Calculated properties

r²SCAN predicts that monoclinic Ca3Pd2Zn4 in C2/m, No. 12 has a Ca 3d projected DOS at the Fermi level (states/eV per Ca atom) of 0.55, a Pd 4d projected DOS at the Fermi level (states/eV per Pd atom) of 0.16 and a Zn 3d projected DOS at the Fermi level (states/eV per Zn atom) of 0.007.
r²SCAN predicts that tetragonal O4PtRu in I41md, No. 109 has a θCW of -486 K.
r²SCAN+rVV10 predicts that monoclinic Cl7In2Mg2Rb in C2/m, No. 12 has a rubidium electric field gradient (Vzz) of 0.55 ×10²¹ V/m², an asymmetry parameter of the electric field gradient at Rb of 0.25, an unsigned quadrupole coupling constant (QCC) of Rb of 1.76 MHz, a highest nuclear quadrupole resonance frequency of rubidium of 0.889 MHz, a magnesium electric field gradient (Vzz) of -0.30 ×10²¹ V/m² and an asymmetry parameter of the electric field gradient at Mg of 0.03.
r²SCAN + SOC predicts that Cs2TiI5Br in I4mm has a valence-band spin splitting of 0.00 meV, a valence-band spin-splitting strength αv of 0.06 eV Å and a spin splitting ΔCB of 0.00 meV.
r²SCAN gives Sc2Fe6Ge3 in P-62m an unsigned quadrupole coupling constant (QCC) of Ge of 25.7 MHz and a highest nuclear quadrupole resonance frequency of germanium of 4.25 MHz.
r²SCAN gives stannite BeCu2S4Sn an electron effective mass for density of states calculations of 0.20 mₑ, an effective density of states in the conduction band at 300 K of 2.2e+18 cm^-3, an energy separation between the two lowest conduction bands of 1.41 eV, a mh of 0.75 mₑ, a DOS effective mass m*_DOS (holes) of 1.5 mₑ and a Nv at 300 K of 4.7e+19 cm^-3.
r²SCAN gives rhombohedral IrNi2Sr in R3m, No. 160 a mean-field transition temperature TMF of 184 K, a θCW of 179 K and a spin-wave bandwidth of 344 meV.
r²SCAN predicts that HfTi4Ta in C2/m has an electronic DOS at the Fermi energy of 1.28 per eV per atom.
r²SCAN gives orthorhombic HfNbTa2 in Immm, No. 71 an unsigned quadrupole coupling constant (QCC) of Ta of 745 MHz, a highest nuclear quadrupole resonance frequency of tantalum of 156 MHz, a niobium electric field gradient (Vzz) of 2.59 ×10²¹ V/m², an asymmetry parameter of the electric field gradient at Nb of 0.57, an unsigned quadrupole coupling constant (QCC) of Nb of 20.1 MHz and a highest nuclear quadrupole resonance frequency of niobium of 3.25 MHz.
r²SCAN gives tetragonal CuIn4 in P4/mmm, No. 123 a ⟨q_Bader⟩(Cu) of -0.44 e and a ⟨q_Bader⟩(In) of 0.11 e.
r²SCAN gives LaAu2Zn3 in P6/mmm an energy width ΔE of the hyperbolic window of 0.00 eV and a ⟨ε2^inter⟩ (800–2500 nm) of 39.
r²SCAN+rVV10 gives monoclinic Nb2PdS6 in C2/m, No. 12 a CIE 1976 lightness of 66, a CIE a* of 0.00, a color parameter b* of 0.00 and a C*ab of 0.00.
r²SCAN predicts that tetragonal Al5CoGd in P4/mmm, No. 123 has a spectral reflectance R(λ) at 450 nm of 54 %, a spectral reflectance R(λ) at 550 nm of 49 %, a spectral reflectance R(λ) at 633 nm of 47 % and a spectral reflectance R(λ) at 650 nm of 48 %.
r²SCAN+rVV10 predicts that monoclinic Na2PmTe4Y in P2/m, No. 10 has a hole effective mass along [100] of 0.40 mₑ, a hole effective mass along the b axis of 0.42 mₑ and an out-of-plane hole effective mass (⊥ ab) of 2.1 mₑ.
r²SCAN gives Li3Ce3TiS8 in R-3m a total magnetic moment per atom of 0.2 μ_B/atom.
r²SCAN predicts that tetragonal Cu3Ga4GeSr2 in P-4m2, No. 115 has a small-sphere absorption in water over the 400–700 nm range of 20 μm²/μm³ and a small-sphere absorption in water over the 700–1350 nm range of 5.4 μm²/μm³.
r²SCAN gives orthorhombic Ga3Ni7Zn2 in Fmmm, No. 69 an imaginary part of the dielectric constant due to interband transitions at 0.5 eV of 60, an imaginary part of the dielectric constant due to interband transitions at 0.75 eV of 36, an imaginary part of the dielectric constant due to interband transitions at 1 eV of 33, an imaginary part of the dielectric constant due to interband transitions at 1.25 eV of 29, an imaginary part of the dielectric constant due to interband transitions at 1.5 eV of 22 and an imaginary part of the dielectric constant due to interband transitions at 2 eV of 14.
r²SCAN predicts that tetragonal CuInPPd4 in P4/mmm, No. 123 has an atomic volume of 15 Å³ per atom.
r²SCAN + SOC gives monoclinic C5H7NO5S in P21/c, No. 14 a valence-band spin splitting of 0.00 meV, a valence-band spin-splitting strength αv of 0.00 eV Å, a spin splitting ΔCB of 0.00 meV and a conduction-band spin-splitting coefficient α of 0.00 eV Å.
r²SCAN+rVV10 shifted to the HSE06 gap gives monoclinic Ba2CeS6Zr in P21/c, No. 14 a theoretical absorption onset relative to the band gap of 0.32 eV, a direct-transition absorption onset at α = 10 × 10⁴ cm⁻¹ of 2.49 eV, a direct-transition absorption coefficient α(589 nm) of 0.00 per μm and a theoretical maximum power conversion efficiency of a 0.5 μm thick solar cell from direct absorption of 12.5 %.
r²SCAN predicts that monoclinic Ni7Ta2 in C2/m, No. 12 has a Ta 5d projected DOS at the Fermi level (states/eV per Ta atom) of 0.52 and a Ni 3d projected DOS at the Fermi level (states/eV per Ni atom) of 0.53.
HSE06 gives tetragonal magnesium thioindate in I-42m, No. 121 a theoretical minimum direct energy gap of 2.79 eV and a bandgap calculated with spin–orbit coupling (SOC) of 2.77 eV.
r²SCAN predicts that tetragonal PdRuSc4 in P4/mmm, No. 123 has a scandium 3d occupation number per atom of 1.8, a barycentre of the filled part of the Sc 3d band referenced to the Fermi energy of -1.53 eV, a ruthenium 4d occupation number per atom of 7.5, a barycentre of the filled part of the Ru 4d band referenced to the Fermi energy of -2.07 eV, a palladium 4d occupation number per atom of 9.3 and a barycentre of the filled part of the Pd 4d band referenced to the Fermi energy of -3.76 eV.
r²SCAN gives orthorhombic MnSe4SnZn in Imma, No. 74 a max. atomic-sphere spin moment ms of 4.30 Bohr magnetons and a relative energy of the lowest-lying non-altermagnetic spin structure (lowest altermagnet taken as zero) of -29 meV per magnetic atom.
r²SCAN+rVV10 predicts that BaMnSbF in P4/nmm has a fluorine electric field gradient (Vzz) of 0.031 ×10²¹ V/m² and an asymmetry parameter of the electric field gradient at F of 0.00.
r²SCAN gives Zr3TiCu2 in P4/mmm a zirconium 4d occupation number per atom of 3.3, a barycentre of the filled part of the Zr 4d band referenced to the Fermi energy of -1.76 eV, a titanium 3d occupation number per atom of 2.8, a barycentre of the filled part of the Ti 3d band referenced to the Fermi energy of -1.07 eV, a copper 3d occupation number per atom of 9.6 and a barycentre of the filled part of the Cu 3d band referenced to the Fermi energy of -3.44 eV.
r²SCAN+rVV10 shifted to the HSE06 gap predicts that triclinic AuCl8H2K in P-1, No. 2 has a refractive index along a* (λ = 589 nm) of 1.74, a refractive index n for 589 nm light polarised at 44° to the c axis of 1.93 and a n (λ = 589 nm, E at 30° to b) of 2.07.
r²SCAN+U shifted to the HSE06 gap gives monoclinic GeMoO6V in Pc, No. 7 a n(0) of 2.65, a clamped-ion dielectric permittivity ε(∞) of 7.01, an optical constant n at 589 nm of 1.80, a Δn(λ → ∞) of 0.036, a Δn(589 nm) of 1.361 and a direct-transition absorption onset at α = 1 × 10⁴ cm⁻¹ of 1.47 eV.
r²SCAN predicts that monoclinic MgSrZn in P21/c, No. 14 has a strontium electric field gradient (Vzz) of -3.22 ×10²¹ V/m², an asymmetry parameter of the electric field gradient at Sr of 0.76, an unsigned quadrupole coupling constant (QCC) of Sr of 23.7 MHz, a highest nuclear quadrupole resonance frequency of strontium of 3.76 MHz, a magnesium electric field gradient (Vzz) of -1.11 ×10²¹ V/m² and an asymmetry parameter of the electric field gradient at Mg of 0.86.
r²SCAN+rVV10 predicts that orthorhombic BaSe2Zn in Pnma, No. 62 has an electron effective mass for density of states calculations of 0.69 mₑ, an effective density of states in the conduction band at 300 K of 1.4e+19 cm^-3, an energy separation between the two lowest conduction bands of 0.10 eV, a mh of 2.3 mₑ, a DOS effective mass m*_DOS (holes) of 4.7 mₑ and a Nv at 300 K of 2.5e+20 cm^-3.
r²SCAN predicts that tetragonal Rh6SnW in P4/mmm, No. 123 has a bulk modulus K of 255 GPa.
r²SCAN gives orthorhombic BeMnNaSe3 in Cmcm, No. 63 an atomic volume of 21 Å³ per atom.